At the PBEsol ΔSCF on r2SCAN+rVV10 geometries level, an O atom (in C4H11O2Si; bonded to H and Si; accepting an H bond from O, donating an H bond to O) of the adsorbed product of the step O-Si(nPr)(OMe)2* + H2O → O-Si(nPr)(OH)(OMe)* + MeOH (earlier: Si(nPr)(OMe)3 binds at O-H and loses OMe as MeOH) on α-cristobalite SiO2(101) with 4.9 single silanols per nm² (coverage 0.61 per nm²) (remark: its lab check passed, but had no case like this; the product may have lower forms) shows an O 1s binding energy (referenced to the vacuum level of the adsorbate-free surface, calibrated to one measured line) of 538.31 eV and a binding energy offset of the oxygen 1s photoemission peak from the substrate's own peak of 0.37 eV.